r2SCAN run on NiCu3 (P63/mmc, No. 194) finished: reflectance (450 nm) = 60 %, reflectance (550 nm) = 62 %, reflectance (633 nm) = 64 %, reflectance (650 nm) = 65 %
r2SCAN+rVV10 run on Na2Mn2VTe6 (C2/m, No. 12) finished: volume = 27.8 Å³/atom